Simulation summary

Calculations on orthorhombic ScSeCl (space group Pmmn) with r²SCAN+D3(BJ) yield an effective mass of electrons of 1.98 m_e.
With optB88-vdW, we obtain for triclinic InGaAlBAsN3 (space group P1) an effective mass of electrons of 0.23 m_e.
Calculations on trigonal MgZn7S6O2 (space group P3m1) with PBEsol yield an effective mass of electrons of 0.17 m_e.
With HSE06, we obtain for Rb3LiI8 (space group Cm) (remark: doubtful) an effective mass of electrons of 0.68 m_e.